{"formula": "Nb5Co4Ge", "sg": "C2/m", "xc": "r²SCAN", "density [g/cm³]": 8.82, "energy above competing phases [meV/atom]": 62, "cohesive energy [eV/atom]": 5.68, "states at Fermi level [per eV per atom]": 0.71}
{"formula": "CaCu3Tc4O12", "sg": "Im-3", "xc": "r2SCAN+U", "energy of formation [eV/atom]": -1.69}
{"formula": "Mg3Fe4Pd6ZnAl6", "sg": "P4/mmm", "xc": "r²SCAN", "volume [Å³/atom]": 14.0}
{"formula": "CaAl2O4", "sg": "P21/m", "xc": "HSE06", "calculated band gap [eV]": 6.91}
{"formula": "Sr2FeAuS4", "sg": "P42/mmc", "xc": "r²SCAN", "energy of formation [eV/atom]": -1.38}
{"formula": "Pd2MnGa", "sg": "I4/mmm", "case": "double counting: fixed, kelvin: 600", "xc": "r2SCAN+DMFT at 600 K with a fixed double counting, paramagnetic", "paramagnet's gap by DMFT [eV]": 0.0, "paramagnet's largest lasting local moment along one axis by DMFT [μB]": 3.88, "largest instantaneous local moment along one axis by DMFT [μB]": 3.98}
{"formula": "CoSi2Bi", "sg": "P-1", "xc": "r2SCAN+rVV10", "density [g/cm³]": 7.25, "energy above competing phases [meV/atom]": 45, "cohesive energy [eV/atom]": 4.56, "states at Fermi level [per eV per atom]": 0.25}
{"formula": "PON", "sg": "I212121", "xc": "DD-r2SCANH", "calculated band gap [eV]": 8.49}